Computed values

With optB88-vdW//rev-vdW-DF2, we obtain for the reaction NH3* → NH2* + H* on Rh(211) precovered with 1.7 hfac per nm² (1.78 nm² cell, hfac: hexafluoroacetylacetonate) (remark: not checked against measurements; the layer has a lower arrangement that the search missed; the search may have missed a lower arrangement of the layer) a reaction energy (each species adsorbed separately) of 0.09 eV.